Relaxed structures from a DFT study of the etch step (*O)SiF3 + HCl(g) + H2O(g) → *OH + H2O(g) + SiClF3(g) (HCl breaking the last Si-O back bond, with H2O as the proton's relay; once the site has reacted with 2 HF) on α-cristobalite SiO2(101) with 4.9 single silanols per nm²

They can include metastable forms, forms that only their symmetry keeps from distorting, and reference structures, such as a clean host or a free molecule. Many lattices were held, and may come from another functional. Learned potentials proposed many of the starting structures, and made any amorphous part.

A slab (1 Cl, 3 F, 20 H, 64 O and 32 Si atoms), relaxed in r2SCAN+rVV10 with the first 40 atoms held:
120
Lattice="12.8567 0 0 -2.0524 12.6918 0 0 0 25" pbc="T T F"
H 7.08 2.814 6
H 3.353 5.987 6
H -0.375 9.16 6
H 8.755 12.333 6
H 1.73 0.184 6.474
H 10.859 3.357 6.474
H 7.132 6.53 6.474
H 3.405 9.703 6.474
O 5.86 1.102 7.332
O 2.133 4.275 7.332
O 11.262 7.448 7.332
O 7.535 10.621 7.332
Si 6.589 2.542 7.355
Si 2.862 5.715 7.355
Si -0.866 8.888 7.355
Si 8.264 12.061 7.355
Si 2.254 0.295 7.843
O 9.267 0.518 7.774
Si 11.383 3.467 7.843
O 5.539 3.691 7.774
Si 7.656 6.64 7.843
O 1.812 6.864 7.774
Si 3.929 9.813 7.843
O 10.941 10.037 7.774
O 0 2.816 7.898
O 9.129 5.989 7.898
O 5.402 9.162 7.898
O 1.675 12.335 7.898
Si 5.232 0.017 8.345
O 2.383 1.84 8.29
Si 1.505 3.19 8.345
O 11.512 5.013 8.29
Si 10.634 6.363 8.345
O 7.785 8.186 8.29
Si 6.907 9.536 8.345
O 4.058 11.358 8.29
O 7.806 2.577 8.414
O 4.078 5.75 8.414
O 0.351 8.923 8.414
O 9.481 12.096 8.414
Si 9.101 1.717 8.849
Si 5.379 4.892 8.848
Si 10.778 11.237 8.847
O 10.406 2.668 8.869
O 6.677 5.853 8.863
Si 1.65 8.065 8.852
O 2.954 9.021 8.864
O -0.774 12.191 8.863
O 1.569 3.881 9.798
O 10.631 7.035 9.816
O 6.965 10.144 9.834
O 5.273 0.601 9.864
O 8.868 1.096 10.333
O 5.204 4.293 10.334
O 10.56 10.643 10.33
O 1.455 7.503 10.353
H 5.516 12.006 10.86
O 0.189 2.231 11.231
O 1.625 11.714 11.206
Si 4.512 0.419 11.287
Si 0.934 3.66 11.261
O 9.187 5.451 11.294
Si 9.995 6.849 11.289
Si 6.271 9.984 11.277
O 5.412 8.624 11.375
O 5.286 11.278 11.458
O 3.561 1.691 11.578
O -0.103 4.858 11.576
O 9.008 8.084 11.643
O 11.011 0.732 11.812
Si 9.544 1.393 11.795
Si 5.735 4.53 11.847
Si 11.078 10.885 11.842
Si 1.943 7.72 11.883
O 9.637 2.978 12.046
O 7.2 3.903 12.062
O 3.41 7.083 12.104
O -0.358 10.147 12.064
O -1.532 12.45 12.146
O 5.835 6.116 12.16
Si 12.512 1.122 12.282
Si 8.74 4.294 12.343
O 2.071 9.296 12.251
Si 1.156 10.631 12.321
O 2.098 3.71 12.378
O 11.189 6.841 12.376
Si 4.955 7.441 12.393
O 7.409 10.031 12.423
H 4.244 12.469 12.463
O 5.522 0.357 12.568
Si 3.397 2.819 12.748
Si -0.366 5.957 12.741
O 4.7 3.777 12.828
Si 8.763 9.201 12.801
O 8.64 0.704 12.95
O 0.905 6.958 12.858
O 10 10.241 12.857
H 6.729 12.453 13.086
O -0.253 1.718 13.777
O 1.243 11.314 13.808
O 8.912 4.793 13.871
O 5.255 7.89 13.93
H 1.993 11.91 13.937
O -0.727 5.213 14.141
O 3.091 2.142 14.181
H 9.809 4.971 14.186
H -0.311 4.362 14.325
H 4.723 8.591 14.315
O 8.619 8.562 14.276
H 0.232 1.141 14.418
H 7.818 8.062 14.467
F 6.823 2.112 14.62
H 3.811 1.858 14.748
H -0.235 12.244 14.762
F 5.012 12.186 14.804
O -0.964 12.614 15.289
Si 6.618 0.837 15.487
H -1.483 11.85 15.563
F 5.058 0.688 15.72
Cl 7.56 1.022 17.235

A slab (1 Cl, 3 F, 20 H, 64 O and 32 Si atoms), relaxed in r2SCAN+rVV10 with the first 40 atoms held:
120
Lattice="12.8567 0 0 -2.0524 12.6918 0 0 0 25" pbc="T T F"
H 7.08 2.814 6
H 3.353 5.987 6
H -0.375 9.16 6
H 8.755 12.333 6
H 1.73 0.184 6.474
H 10.859 3.357 6.474
H 7.132 6.53 6.474
H 3.405 9.703 6.474
O 5.86 1.102 7.332
O 2.133 4.275 7.332
O 11.262 7.448 7.332
O 7.535 10.621 7.332
Si 6.589 2.542 7.355
Si 2.862 5.715 7.355
Si -0.866 8.888 7.355
Si 8.264 12.061 7.355
Si 2.254 0.295 7.843
O 9.267 0.518 7.774
Si 11.383 3.467 7.843
O 5.539 3.691 7.774
Si 7.656 6.64 7.843
O 1.812 6.864 7.774
Si 3.929 9.813 7.843
O 10.941 10.037 7.774
O 0 2.816 7.898
O 9.129 5.989 7.898
O 5.402 9.162 7.898
O 1.675 12.335 7.898
Si 5.232 0.017 8.345
O 2.383 1.84 8.29
Si 1.505 3.19 8.345
O 11.512 5.013 8.29
Si 10.634 6.363 8.345
O 7.785 8.186 8.29
Si 6.907 9.536 8.345
O 4.058 11.358 8.29
O 7.806 2.577 8.414
O 4.078 5.75 8.414
O 0.351 8.923 8.414
O 9.481 12.096 8.414
Si 9.106 1.718 8.847
Si 10.778 11.237 8.842
O 10.409 2.669 8.866
Si 5.378 4.892 8.855
O 6.679 5.849 8.862
Si 1.651 8.065 8.851
O 2.954 9.021 8.864
O -0.777 12.193 8.864
O 5.268 0.62 9.847
O 1.538 3.874 9.806
O 10.642 7.042 9.811
O 6.958 10.161 9.826
O 8.936 1.095 10.346
O 5.199 4.304 10.346
O 1.452 7.495 10.347
O 10.552 10.648 10.327
H 5.49 12.025 10.899
O 1.613 11.756 11.22
Si 4.524 0.443 11.278
O 0.105 2.303 11.295
Si 0.897 3.714 11.271
O 9.089 5.591 11.325
Si 9.985 6.93 11.28
Si 6.269 10.012 11.281
O 5.485 8.61 11.393
O 5.225 11.26 11.432
O 3.561 1.718 11.538
O -0.107 4.933 11.589
O 9.062 8.215 11.593
Si 9.504 1.528 11.811
Si 11.084 10.931 11.823
O 9.664 3.122 11.91
Si 5.712 4.539 11.87
Si 1.966 7.748 11.865
O 10.931 0.839 12.122
O 7.187 3.918 12.085
O 3.424 7.104 12.076
O -0.353 10.217 12.061
O -1.577 12.511 12.089
O 5.816 6.116 12.2
O 2.089 9.328 12.187
Si 12.493 1.175 12.345
Si 8.716 4.378 12.328
Si 1.18 10.654 12.331
O 2.07 3.734 12.382
O 11.172 6.894 12.373
Si 4.957 7.467 12.424
O 7.43 10.126 12.397
O 5.576 0.421 12.511
H 4.169 12.384 12.457
Si 3.367 2.82 12.715
Si -0.367 6.046 12.746
O 4.668 3.767 12.839
Si 8.757 9.275 12.778
O 8.44 0.966 12.887
O 0.915 7.023 12.859
O 10 10.34 12.881
O 1.306 11.286 13.824
O -0.123 1.658 13.887
O 8.927 4.754 13.881
O 5.04 7.994 13.949
H 0.81 1.742 14.149
O 2.956 2.086 14.114
H 9.809 5.004 14.188
O -0.742 5.344 14.162
O 8.548 8.474 14.156
H 2.092 11.064 14.331
Si 8.008 0.878 14.419
H 3.49 1.332 14.39
H 5.909 8.107 14.35
H 10.107 11.38 14.506
H -0.11 4.749 14.576
F 5.224 12.206 14.677
F 7.041 2.039 14.825
H 8.347 8.991 14.962
H 11.987 0.12 15.078
F 9.282 0.96 15.335
O 9.979 11.876 15.334
H 8.778 11.259 15.93
Cl 7.723 10.489 16.391

A slab (1 Cl, 3 F, 20 H, 64 O and 32 Si atoms), relaxed in r2SCAN+rVV10 with the first 40 atoms held:
120
Lattice="12.8567 0 0 -2.0524 12.6918 0 0 0 25" pbc="T T F"
H 7.08 2.814 6
H 3.353 5.987 6
H -0.375 9.16 6
H 8.755 12.333 6
H 1.73 0.184 6.474
H 10.859 3.357 6.474
H 7.132 6.53 6.474
H 3.405 9.703 6.474
O 5.86 1.102 7.332
O 2.133 4.275 7.332
O 11.262 7.448 7.332
O 7.535 10.621 7.332
Si 6.589 2.542 7.355
Si 2.862 5.715 7.355
Si -0.866 8.888 7.355
Si 8.264 12.061 7.355
Si 2.254 0.295 7.843
O 9.267 0.518 7.774
Si 11.383 3.467 7.843
O 5.539 3.691 7.774
Si 7.656 6.64 7.843
O 1.812 6.864 7.774
Si 3.929 9.813 7.843
O 10.941 10.037 7.774
O 0 2.816 7.898
O 9.129 5.989 7.898
O 5.402 9.162 7.898
O 1.675 12.335 7.898
Si 5.232 0.017 8.345
O 2.383 1.84 8.29
Si 1.505 3.19 8.345
O 11.512 5.013 8.29
Si 10.634 6.363 8.345
O 7.785 8.186 8.29
Si 6.907 9.536 8.345
O 4.058 11.358 8.29
O 7.806 2.577 8.414
O 4.078 5.75 8.414
O 0.351 8.923 8.414
O 9.481 12.096 8.414
Si 9.101 1.722 8.845
Si 10.778 11.239 8.849
O 10.41 2.667 8.873
Si 5.377 4.894 8.851
O 6.681 5.848 8.862
Si 1.648 8.062 8.856
O 2.954 9.017 8.863
O -0.777 12.194 8.866
O 1.568 3.837 9.818
O 10.683 7.04 9.806
O 6.976 10.142 9.836
O 5.264 0.609 9.854
O 5.186 4.315 10.342
O 1.435 7.483 10.347
O 8.864 1.146 10.35
O 10.544 10.69 10.352
H 5.5 11.962 10.902
O 9.141 5.49 11.223
O 1.623 11.684 11.174
Si 4.523 0.378 11.284
O 0.128 2.234 11.292
Si 0.938 3.641 11.283
Si 10.02 6.849 11.257
O 5.467 8.552 11.345
Si 6.273 9.943 11.278
O 5.249 11.202 11.448
O 3.565 1.641 11.604
O -0.081 4.854 11.574
O 9.059 8.105 11.579
Si 9.466 1.473 11.822
Si 5.704 4.529 11.863
Si 1.936 7.705 11.876
Si 11.06 10.899 11.867
O 10.905 0.766 11.961
O 7.191 3.915 12.038
O 9.638 3.052 12.118
O 3.401 7.058 12.06
O -0.374 10.188 12.075
O 5.812 6.099 12.238
O 2.043 9.279 12.218
Si 12.43 1.146 12.338
Si 8.712 4.371 12.31
Si 1.163 10.631 12.33
O -1.642 12.461 12.268
O 2.088 3.63 12.411
O 11.174 6.79 12.38
Si 4.925 7.445 12.411
O 7.411 9.983 12.427
H 4.179 12.258 12.416
O 5.574 0.28 12.518
Si 3.413 2.759 12.781
O 4.693 3.738 12.832
Si -0.356 5.937 12.752
Si 8.758 9.151 12.771
O 8.454 0.813 12.893
O 0.903 6.94 12.86
O 9.98 10.231 12.888
O 9.019 4.913 13.814
O 1.253 11.314 13.794
O 12.566 1.67 13.881
O 4.982 8.019 13.918
H 2.049 11.817 14.005
H -0.408 2.611 14.073
O -0.618 5.127 14.139
H 8.654 5.768 14.076
O 8.579 8.285 14.127
O 3.278 2.091 14.244
H 5.807 8.356 14.28
Si 7.998 0.884 14.423
H 2.514 1.535 14.423
H 11.323 5.149 14.446
H 10.11 11.368 14.5
F 7.136 2.158 14.706
F 5.132 12.294 14.796
H 8.357 8.796 14.934
H 11.92 0.094 15.092
F 9.277 0.966 15.338
O 9.91 11.843 15.324
H 8.718 11.202 15.803
Cl 7.64 10.394 16.193

A slab (1 Cl, 3 F, 20 H, 64 O and 32 Si atoms), relaxed in r2SCAN+rVV10 with the first 40 atoms held:
120
Lattice="12.8567 0 0 -2.0524 12.6918 0 0 0 25" pbc="T T F"
H 7.08 2.814 6
H 3.353 5.987 6
H -0.375 9.16 6
H 8.755 12.333 6
H 1.73 0.184 6.474
H 10.859 3.357 6.474
H 7.132 6.53 6.474
H 3.405 9.703 6.474
O 5.86 1.102 7.332
O 2.133 4.275 7.332
O 11.262 7.448 7.332
O 7.535 10.621 7.332
Si 6.589 2.542 7.355
Si 2.862 5.715 7.355
Si -0.866 8.888 7.355
Si 8.264 12.061 7.355
Si 2.254 0.295 7.843
O 9.267 0.518 7.774
Si 11.383 3.467 7.843
O 5.539 3.691 7.774
Si 7.656 6.64 7.843
O 1.812 6.864 7.774
Si 3.929 9.813 7.843
O 10.941 10.037 7.774
O 0 2.816 7.898
O 9.129 5.989 7.898
O 5.402 9.162 7.898
O 1.675 12.335 7.898
Si 5.232 0.017 8.345
O 2.383 1.84 8.29
Si 1.505 3.19 8.345
O 11.512 5.013 8.29
Si 10.634 6.363 8.345
O 7.785 8.186 8.29
Si 6.907 9.536 8.345
O 4.058 11.358 8.29
O 7.806 2.577 8.414
O 4.078 5.75 8.414
O 0.351 8.923 8.414
O 9.481 12.096 8.414
Si 9.106 1.718 8.846
Si 10.779 11.239 8.843
O 10.409 2.669 8.866
Si 5.378 4.894 8.857
O 6.681 5.848 8.861
Si 1.648 8.064 8.852
O 2.953 9.019 8.865
O -0.775 12.192 8.864
O 5.262 0.609 9.849
O 1.544 3.875 9.805
O 10.673 7.026 9.811
O 6.948 10.147 9.838
O 8.939 1.097 10.347
O 1.424 7.499 10.347
O 10.548 10.674 10.335
O 5.195 4.329 10.357
H 5.489 12.031 10.962
O 0.093 2.282 11.25
Si 4.523 0.453 11.284
Si 0.886 3.694 11.26
O 9.057 5.62 11.318
Si 9.992 6.932 11.266
Si 6.254 9.992 11.29
O 1.615 11.762 11.268
O 5.447 8.603 11.397
O 3.557 1.73 11.517
O 9.105 8.253 11.515
O 5.23 11.249 11.472
O -0.129 4.903 11.578
Si 9.498 1.555 11.806
Si 11.067 10.947 11.837
O 9.648 3.151 11.884
Si 5.691 4.562 11.888
Si 1.928 7.726 11.87
O 10.916 0.864 12.148
O 7.169 3.944 12.097
O 3.386 7.076 12.056
O -0.376 10.214 12.065
O -1.591 12.522 12.13
O 2.04 9.301 12.226
Si 8.699 4.403 12.321
O 5.779 6.132 12.251
Si 12.487 1.196 12.352
O 2.043 3.706 12.39
O 11.156 6.875 12.382
Si 4.902 7.479 12.44
O 7.401 10.052 12.432
Si 1.16 10.648 12.351
O 5.584 0.468 12.507
H 4.106 12.374 12.532
Si 3.356 2.811 12.713
Si -0.393 6.003 12.744
Si 8.77 9.239 12.747
O 4.645 3.773 12.84
O 8.426 1.011 12.888
O 0.884 6.988 12.862
O 9.96 10.362 12.875
O 1.336 11.328 13.819
O -0.128 1.753 13.861
O 8.934 4.759 13.875
O 4.903 8.033 13.955
O 2.976 2.05 14.104
O -0.772 5.276 14.148
O 8.67 8.354 14.082
H 0.794 1.749 14.166
H 9.813 5.041 14.162
H 5.657 8.493 14.339
Si 7.914 0.98 14.393
H 3.522 1.295 14.353
H -0.287 4.489 14.413
H 9.516 11.377 14.45
H 1.483 10.746 14.568
F 5.127 12.319 14.682
F 6.966 2.167 14.751
H 8.214 8.698 14.869
H 8.863 12.598 15.174
O 9.14 11.68 15.296
F 9.164 1.055 15.36
H 8.001 10.838 15.727
Cl 6.999 9.973 16.144

A slab (1 Cl, 3 F, 20 H, 64 O and 32 Si atoms), relaxed in r2SCAN+rVV10 with the first 40 atoms held:
120
Lattice="12.8567 0 0 -2.0524 12.6918 0 0 0 25" pbc="T T F"
H 7.08 2.814 6
H 3.353 5.987 6
H -0.375 9.16 6
H 8.755 12.333 6
H 1.73 0.184 6.474
H 10.859 3.357 6.474
H 7.132 6.53 6.474
H 3.405 9.703 6.474
O 5.86 1.102 7.332
O 2.133 4.275 7.332
O 11.262 7.448 7.332
O 7.535 10.621 7.332
Si 6.589 2.542 7.355
Si 2.862 5.715 7.355
Si -0.866 8.888 7.355
Si 8.264 12.061 7.355
Si 2.254 0.295 7.843
O 9.267 0.518 7.774
Si 11.383 3.467 7.843
O 5.539 3.691 7.774
Si 7.656 6.64 7.843
O 1.812 6.864 7.774
Si 3.929 9.813 7.843
O 10.941 10.037 7.774
O 0 2.816 7.898
O 9.129 5.989 7.898
O 5.402 9.162 7.898
O 1.675 12.335 7.898
Si 5.232 0.017 8.345
O 2.383 1.84 8.29
Si 1.505 3.19 8.345
O 11.512 5.013 8.29
Si 10.634 6.363 8.345
O 7.785 8.186 8.29
Si 6.907 9.536 8.345
O 4.058 11.358 8.29
O 7.806 2.577 8.414
O 4.078 5.75 8.414
O 0.351 8.923 8.414
O 9.481 12.096 8.414
Si 5.37 4.894 8.845
Si 9.103 1.724 8.859
O 10.413 2.662 8.874
O 6.678 5.841 8.86
Si 1.65 8.065 8.857
O 2.952 9.029 8.858
Si 10.778 11.231 8.855
O -0.774 12.191 8.865
O 5.256 0.638 9.849
O 1.507 3.826 9.824
O 10.707 7.049 9.802
O 7.061 10.115 9.832
O 5.107 4.32 10.325
O 10.555 10.651 10.342
O 8.863 1.154 10.381
O 1.483 7.505 10.355
H 5.996 12.121 10.674
O 9.123 5.505 11.135
Si 10.011 6.852 11.242
O 5.519 11.459 11.217
Si 4.682 0.48 11.348
Si 0.879 3.671 11.302
Si 6.35 10.018 11.268
O 0.05 2.274 11.354
O 5.329 8.795 11.386
O 1.774 11.825 11.438
O 9.039 8.109 11.546
O -0.092 4.907 11.628
O 3.904 1.773 11.844
Si 5.668 4.675 11.805
H 4.698 12.239 11.839
Si 9.34 1.543 11.919
O 7.116 3.978 11.928
Si 1.942 7.774 11.891
Si 11.053 10.901 11.866
O 5.847 6.27 12
O 10.788 0.847 12.14
O 9.54 3.128 12.136
O 3.41 7.152 12.147
O -0.325 10.303 12.057
O 2.07 9.355 12.205
O -1.723 12.488 12.156
O 6.079 0.296 12.279
Si 8.621 4.463 12.269
Si 12.356 1.154 12.37
O 2.085 3.635 12.364
O 11.128 6.783 12.404
Si 4.946 7.558 12.401
O 7.451 10.034 12.428
Si 1.19 10.683 12.455
Si -0.361 6.001 12.814
O 0.864 7.06 12.841
Si 8.775 9.142 12.767
Si 3.45 2.961 12.878
O 4.643 4.052 12.884
O 10.024 10.169 12.876
O 8.321 0.923 12.988
O 8.736 5.238 13.678
Si 6.797 0.827 13.8
O 12.468 1.64 13.93
O 5.183 8.013 13.926
O 1.227 11.217 13.972
O 8.428 8.347 14.132
H 8.724 7.427 14.208
H 6.087 8.124 14.248
H 0.458 1.91 14.309
F 6.869 2.342 14.293
O 3.086 2.372 14.333
O -0.423 5.323 14.259
H 1.962 11.752 14.296
F 5.233 0.679 14.42
H 9.048 4.758 14.487
H 9.535 0.997 14.608
H 11.655 4.917 14.679
H 11.093 1.295 14.813
H 3.78 1.853 14.763
F 5.28 12.36 14.751
O 10.206 1.269 15.268
H 10.058 2.374 15.573
Cl 10.091 3.934 15.982

A slab (18 H, 63 O and 31 Si atoms), relaxed in r2SCAN+rVV10 with the first 40 atoms held:
112
Lattice="12.8567 0 0 -2.0524 12.6918 0 0 0 25" pbc="T T F"
H 7.08 2.814 6
H 3.353 5.987 6
H -0.375 9.16 6
H 8.755 12.333 6
H 1.73 0.184 6.474
H 10.859 3.357 6.474
H 7.132 6.53 6.474
H 3.405 9.703 6.474
O 5.86 1.102 7.332
O 2.133 4.275 7.332
O 11.262 7.448 7.332
O 7.535 10.621 7.332
Si 6.589 2.542 7.355
Si 2.862 5.715 7.355
Si -0.866 8.888 7.355
Si 8.264 12.061 7.355
Si 2.254 0.295 7.843
O 9.267 0.518 7.774
Si 11.383 3.467 7.843
O 5.539 3.691 7.774
Si 7.656 6.64 7.843
O 1.812 6.864 7.774
Si 3.929 9.813 7.843
O 10.941 10.037 7.774
O 0 2.816 7.898
O 9.129 5.989 7.898
O 5.402 9.162 7.898
O 1.675 12.335 7.898
Si 5.232 0.017 8.345
O 2.383 1.84 8.29
Si 1.505 3.19 8.345
O 11.512 5.013 8.29
Si 10.634 6.363 8.345
O 7.785 8.186 8.29
Si 6.907 9.536 8.345
O 4.058 11.358 8.29
O 7.806 2.577 8.414
O 4.078 5.75 8.414
O 0.351 8.923 8.414
O 9.481 12.096 8.414
Si 9.11 1.723 8.849
O 10.408 2.68 8.863
Si 5.376 4.892 8.853
O 6.679 5.847 8.866
Si 1.646 8.065 8.85
O 2.954 9.022 8.869
Si 10.782 11.238 8.852
O -0.77 12.192 8.863
O 1.52 3.849 9.812
O 10.633 6.999 9.827
O 6.915 10.131 9.846
O 5.309 0.606 9.859
O 8.933 1.134 10.336
O 5.16 4.299 10.338
O 1.411 7.499 10.341
O 10.595 10.666 10.348
H 4.723 11.394 10.983
O 0.026 2.197 11.202
Si 0.818 3.61 11.24
O 1.75 11.666 11.21
Si 4.511 0.435 11.26
O 9.127 5.394 11.264
Si 9.957 6.787 11.278
O 5.504 8.416 11.289
Si 6.29 9.833 11.306
O 3.416 1.617 11.442
O -0.194 4.822 11.561
O 8.978 8.025 11.61
O 5.269 11.05 11.699
Si 9.389 1.404 11.873
Si 5.626 4.445 11.883
Si 1.897 7.683 11.873
Si 11.066 10.908 11.88
O 3.364 7.039 12.046
O 10.847 0.761 12.142
O 7.107 3.843 12.084
O -0.329 10.269 12.135
O 9.529 2.974 12.204
O -1.658 12.482 12.218
O 5.716 5.992 12.327
O 2.043 9.249 12.268
Si 12.396 1.154 12.355
O 1.976 3.629 12.372
Si 8.63 4.308 12.368
O 11.122 6.78 12.398
Si 4.903 7.377 12.39
Si 1.218 10.639 12.357
O 7.41 9.902 12.454
O 5.483 0.482 12.556
H 6.393 0.834 12.581
H 6.01 12.476 12.589
Si 3.256 2.685 12.666
Si -0.419 5.91 12.745
O 8.248 0.719 12.81
O 4.581 3.604 12.79
O 0.852 6.913 12.833
Si 8.788 9.114 12.807
O 10.007 10.171 12.84
O -0.214 1.851 13.808
O 1.442 11.358 13.807
O 8.741 4.933 13.857
O 5.133 7.949 13.892
H 2.346 11.676 13.932
O 2.863 1.916 14.047
H 0.7 1.809 14.13
H 3.232 1.04 14.207
H 9.626 5.114 14.201
O -0.734 5.163 14.151
H 4.703 8.767 14.15
H -0.448 4.247 14.251
O 8.724 8.434 14.266
H 8.022 7.8 14.439

A slab (1 Cl, 3 F, 20 H, 64 O and 32 Si atoms), relaxed in r2SCAN+rVV10 with the first 40 atoms held:
120
Lattice="12.8567 0 0 -2.0524 12.6918 0 0 0 25" pbc="T T F"
H 7.08 2.814 6
H 3.353 5.987 6
H -0.375 9.16 6
H 8.755 12.333 6
H 1.73 0.184 6.474
H 10.859 3.357 6.474
H 7.132 6.53 6.474
H 3.405 9.703 6.474
O 5.86 1.102 7.332
O 2.133 4.275 7.332
O 11.262 7.448 7.332
O 7.535 10.621 7.332
Si 6.589 2.542 7.355
Si 2.862 5.715 7.355
Si -0.866 8.888 7.355
Si 8.264 12.061 7.355
Si 2.254 0.295 7.843
O 9.267 0.518 7.774
Si 11.383 3.467 7.843
O 5.539 3.691 7.774
Si 7.656 6.64 7.843
O 1.812 6.864 7.774
Si 3.929 9.813 7.843
O 10.941 10.037 7.774
O 0 2.816 7.898
O 9.129 5.989 7.898
O 5.402 9.162 7.898
O 1.675 12.335 7.898
Si 5.232 0.017 8.345
O 2.383 1.84 8.29
Si 1.505 3.19 8.345
O 11.512 5.013 8.29
Si 10.634 6.363 8.345
O 7.785 8.186 8.29
Si 6.907 9.536 8.345
O 4.058 11.358 8.29
O 7.806 2.577 8.414
O 4.078 5.75 8.414
O 0.351 8.923 8.414
O 9.481 12.096 8.414
Si 10.775 11.233 8.846
Si 9.11 1.726 8.856
O 10.414 2.674 8.871
Si 5.371 4.891 8.851
O 6.679 5.841 8.864
Si 1.652 8.066 8.852
O 2.952 9.027 8.862
O -0.778 12.189 8.866
O 1.529 3.855 9.811
O 10.693 7.026 9.814
O 6.942 10.153 9.833
O 5.269 0.603 9.851
O 5.125 4.293 10.329
O 1.475 7.498 10.347
O 10.512 10.635 10.321
O 8.96 1.193 10.397
H 5.44 11.961 10.979
O 9.116 5.449 11.147
Si 9.987 6.813 11.247
O 1.582 11.739 11.22
Si 4.51 0.415 11.27
O 0.142 2.231 11.296
Si 0.891 3.676 11.276
O 5.449 8.532 11.323
Si 6.241 9.935 11.274
O 3.554 1.692 11.52
O 9.003 8.058 11.548
O 5.191 11.17 11.477
O -0.127 4.878 11.585
Si 5.658 4.498 11.845
Si 11.017 10.837 11.841
Si 9.479 1.543 11.9
Si 1.93 7.736 11.885
O 7.14 3.869 11.964
O -0.392 10.153 12.019
O -1.659 12.417 12.148
O 10.919 0.89 12.221
O 5.77 6.066 12.202
O 3.385 7.1 12.152
O 2.043 9.316 12.235
O 9.581 3.111 12.252
Si 8.619 4.427 12.3
Si 1.122 10.637 12.315
Si 12.506 1.131 12.364
O 2.073 3.706 12.376
O 11.099 6.748 12.418
Si 4.939 7.438 12.42
O 7.393 9.989 12.406
O 5.57 0.371 12.497
H 4.05 12.246 12.491
Si 3.349 2.776 12.709
Si 8.715 9.113 12.746
O 4.661 3.706 12.846
Si -0.383 5.958 12.783
O 0.839 7.02 12.824
O 8.422 0.825 12.901
O 9.962 10.15 12.854
O 8.676 5.231 13.696
O 1.253 11.369 13.769
O -0.01 1.662 13.885
O 5.135 8.011 13.917
H 0.939 1.805 14.083
O 2.919 1.992 14.08
O 8.401 8.324 14.127
O -0.455 5.176 14.178
H 8.649 7.388 14.17
H 6.038 8.134 14.239
H 3.369 1.156 14.262
Si 7.809 0.771 14.361
H 9.101 4.885 14.518
H 1.327 10.804 14.543
F 5.025 12.107 14.629
F 6.88 1.98 14.697
H 11.658 5.218 14.81
H 11.934 2.009 15.098
F 8.995 0.821 15.425
H 10.586 1.521 15.828
O 11.352 2.115 15.923
H 10.93 3.14 16.018
Cl 10.174 4.617 16.216

A slab (1 Cl, 3 F, 20 H, 64 O and 32 Si atoms), relaxed in r2SCAN+rVV10 with the first 40 atoms held:
120
Lattice="12.8567 0 0 -2.0524 12.6918 0 0 0 25" pbc="T T F"
H 7.08 2.814 6
H 3.353 5.987 6
H -0.375 9.16 6
H 8.755 12.333 6
H 1.73 0.184 6.474
H 10.859 3.357 6.474
H 7.132 6.53 6.474
H 3.405 9.703 6.474
O 5.86 1.102 7.332
O 2.133 4.275 7.332
O 11.262 7.448 7.332
O 7.535 10.621 7.332
Si 6.589 2.542 7.355
Si 2.862 5.715 7.355
Si -0.866 8.888 7.355
Si 8.264 12.061 7.355
Si 2.254 0.295 7.843
O 9.267 0.518 7.774
Si 11.383 3.467 7.843
O 5.539 3.691 7.774
Si 7.656 6.64 7.843
O 1.812 6.864 7.774
Si 3.929 9.813 7.843
O 10.941 10.037 7.774
O 0 2.816 7.898
O 9.129 5.989 7.898
O 5.402 9.162 7.898
O 1.675 12.335 7.898
Si 5.232 0.017 8.345
O 2.383 1.84 8.29
Si 1.505 3.19 8.345
O 11.512 5.013 8.29
Si 10.634 6.363 8.345
O 7.785 8.186 8.29
Si 6.907 9.536 8.345
O 4.058 11.358 8.29
O 7.806 2.577 8.414
O 4.078 5.75 8.414
O 0.351 8.923 8.414
O 9.481 12.096 8.414
Si 9.102 1.723 8.847
Si 5.374 4.895 8.841
Si 10.776 11.234 8.848
O 10.412 2.67 8.867
O 6.685 5.84 8.863
Si 1.651 8.066 8.855
O 2.953 9.023 8.862
O -0.78 12.195 8.866
O 10.692 7.015 9.819
O 7.052 10.142 9.825
O 5.266 0.617 9.857
O 1.49 3.752 9.866
O 8.865 1.177 10.346
O 5.113 4.329 10.32
O 10.557 10.63 10.331
O 1.464 7.502 10.354
O 5.456 8.623 11.245
Si 4.603 0.405 11.312
O 9.315 5.405 11.338
Si 10.085 6.819 11.293
Si 6.347 9.954 11.256
O 1.585 11.804 11.251
Si 0.899 3.625 11.365
O -0.031 2.292 11.482
O 5.407 11.249 11.478
O 9.059 8.026 11.609
O -0.012 4.916 11.683
O 3.881 1.741 11.784
Si 5.688 4.642 11.799
Si 11.06 10.871 11.849
Si 9.294 1.409 11.886
O 7.163 3.997 11.868
Si 1.994 7.79 11.864
H 5.893 12.01 11.899
O 10.752 0.695 12.084
O 5.894 6.214 12.087
O 3.452 7.141 12.072
O 2.105 9.378 12.147
O -0.348 10.223 12.08
H 4.226 11.858 12.075
O -1.699 12.464 12.136
O 9.503 2.959 12.276
Si 8.655 4.336 12.343
Si 12.293 1.071 12.373
O 2.082 3.525 12.45
O 11.247 6.868 12.409
Si 4.989 7.524 12.351
O 7.467 9.973 12.424
Si 1.173 10.683 12.368
O 3.711 12.667 12.434
O 8.246 0.628 12.818
Si -0.269 6.05 12.822
Si 8.793 9.113 12.776
Si 3.504 2.884 12.883
O 4.629 4.044 12.85
O 0.973 7.071 12.885
O 10.012 10.175 12.87
F 6.425 2.139 13.487
O 8.764 4.979 13.844
Si 6.822 0.616 13.896
O 5.15 8.086 13.853
O 1.253 11.285 13.859
O 12.265 1.399 13.997
H 7.917 12.134 14.09
H 6.029 8.287 14.195
O 8.471 8.394 14.193
H 2.059 11.676 14.221
O 3.289 2.247 14.346
O -0.458 5.395 14.289
F 5.171 11.767 14.27
H 8.843 7.522 14.363
H 0.246 1.554 14.453
H 11.513 5.101 14.521
H 11.077 0.473 14.634
H 8.386 4.442 14.551
H 4.03 1.735 14.709
F 5.445 0.504 14.847
O 8.25 12.566 14.901
H 9.486 0.475 15.242
Cl 8.068 1.447 15.635
